Computed values

* HfCl4 adsorbed on fluorinated β-Ga2O3(010), with 2.9 terminal F and 8.7 bridging F per nm², coverage 0.73 per nm², intact: r²SCAN+rVV10 (remark: the surface is metastable, as it has a lower form; at best metastable, as a reacted form is lower in r2SCAN+rVV10; a bond of the surface opens) d_min(Cl_ads-Ga_surf) 2.22 angstrom, d_min(Hf_ads-F_surf) 2.16 angstrom, d_min(Hf_ads-O_surf) 2.28 angstrom, largest change in Hf–Cl bond distance upon adsorption 0.384 angstrom